Simulation summary

| Crystal | Space group | Case | Functional | Remark | Surface formation energy [J/m²] |
|---|---|---|---|---|---|
| Ti₅TaCo₄(110) | P4/mmm, tetragonal | 8.3 Å thin film | EAM (force field) | - | 1.69 |
| HgZn₂Te₃(010) | Imm2, orthorhombic | 19.7 Å thin film | SCAN | doubtful: it includes the strain energy of another functional's geometry | 0.32 |